Simulation summary

mTASK predicts that MgTlAlTe4 (space group I-4) has a mh* (harmonic average over directions) of 0.350 m_0.